DFT results

formula; space group; case; theory; remark; result
rhombohedral CaPdCuGa; #160; neutral Ca-on-Pd antisite, 32 atoms per supercell, pure elements as reference; DFT-HSE06; doubtful: it includes the strain energy of another functional's geometry; ΔEf 2.07 eV
tetragonal LaPtBN; #129; -; PET-OMAD-S (machine-learned potential); -; "elastic stiffness coefficient c44 29.83 GPa; Poisson's ratio from the Hill-averaged bulk and shear moduli 0.324; longitudinal wave speed cL in a polycrystal 4.796 km/s; isotropic aggregate VS 2.445 km/s; Debye characteristic temperature from elastic data 335.7 K"
YAuAl; Pnma; Ga substituting for Au, 1 in 8; DFT-r2SCAN; -; D(E) averaged from about 0.4 eV below to about 0.4 eV above EF 0.456 states/eV per atom
Nb3Rh7; C2/m; (100) surface, 6.9 Å film; r²SCAN+D3(BJ)-ATM; -; D(E) averaged from about 0.2 eV below to about 0.2 eV above EF 0.717 states/eV per atom
chalcopyrite-type CuPN2; -; Cu-site Ir, on 1 of 10 sublattice sites; DFT-HSE06; -; theoretical ε(lowest unoccupied) − ε(highest occupied) 1.767 eV
tetragonal Cr8N; #136; (100) surface plane, film thickness 8.2 Å; HSE12; doubtful: it includes the strain energy of another functional's geometry; γ_surf 3.54 J m-2
cubic RuPdP; #216; (110) surface plane, film thickness 7.8 Å; SCAN+rVV10; doubtful: it includes the strain energy of another functional's geometry; γ_surf 1.96 J m-2
RbAgF2; R-3m; neutral Rb vacancy, 28-atom cell; DFT-r2SCAN; -; "net μ_spin per cell 1 μB; maximum spin magnetic moment on a single atom 0.100 μB"
Mg8N4HF3; R-3m; -; DFT-r2SCAN; doubtful: the cell and its end members may not have kept one structure; mixing energy relative to Mg2NF and Mg2NH in the Fd-3m structure 2.069 meV per atom
monoclinic YBiO4; #13; O-site S (next to 1 Bi and 2 Y), on 1 of 16 sublattice sites; r²SCAN+SOC; -; "theoretical maximum bandgap in the neighbourhood of the Fermi energy 2.397 eV; theoretical ε(lowest unoccupied) − ε(highest occupied) 0.871 eV"
Pd5Pt3Si; Imm2; -; DFT-PBEsol; -; volume per atom 14.4 Å3/atom
rhombohedral TaNb5C3; #146; Ta-site Mo, on 1 of 4 sublattice sites; DFT-HSE06; -; D(E) averaged from about 0.4 eV below to about 0.4 eV above EF 0.277 states/eV per atom
rhombohedral PdAu12In6; #148; (0001) surface plane, film thickness 8.0 Å; optB88-vdW; -; vacuum work function 4.82 eV
monoclinic Ba2CN2BrI; #8; neutral C-on-Br antisite, 28-atom supercell; HSEsol; -; "theoretical maximum bandgap in the neighbourhood of the Fermi energy 3.540 eV; theoretical ε(lowest unoccupied) − ε(highest occupied) 3.540 eV; net μ_spin per cell 3 μB; maximum spin magnetic moment on a single atom 2.385 μB"
orthorhombic SnGe2; #74; (001) surface plane, slab thickness 9.0 Å, H-passivated; HSEsol; doubtful: this k-mesh is coarse for a metal; VBM depth below vacuum 4.58 eV
hexagonal MoNi7; #187; neutral vacant Ni site (site 3 of 3), 24-atom supercell; DFT-r2SCAN; -; D(E) averaged from about 0.4 eV below to about 0.4 eV above EF 1.388 states/eV per atom
tetragonal CaTi2Ir2; #139; neutral native Ir interstitial, 25 atoms per supercell, pure elements as reference; r²SCAN+SOC; doubtful: it includes the strain energy of another functional's geometry; ΔEf 0.94 eV
tetragonal SrPd4Bi2; #140; neutral H interstitial, 28-atom supercell; DFT-HSE06; -; D(E) averaged from about 0.4 eV below to about 0.4 eV above EF 0.385 states/eV per atom
monoclinic PbSnS2; #14; sheet, layer number N = 1; rVV10; -; EA 3.08 eV
cubic MgTl2MnF6; #225; F-site O, on 1 of 18 sublattice sites; PBEsol+DMFT; -; "largest lasting magnetic moment of any d shell in the paramagnetic regime 4.913 μB; maximum short-time (τ = 0) d-shell moment 4.922 μB"
ZnTiN2; Pna21; (010) surface, 6.5 Å film; DFT-PBEsol; -; γ_surf 1.73 J m-2
trigonal BaSrPd2P2; #164; (11-20) surface plane, film thickness 4.1 Å; DFT-PBEsol; -; γ_surf 0.93 J m-2
ScIn2N3; Immm; neutral In vacancy, 30-atom cell, from the pure elements; DFT-PBEsol; doubtful; ΔEf 4.48 eV
tetragonal ScHfN2; #123; Hf-site Pb, on 1 of 8 sublattice sites; DFT-r2SCAN; -; D(E) averaged from about 0.4 eV below to about 0.4 eV above EF 0.185 states/eV per atom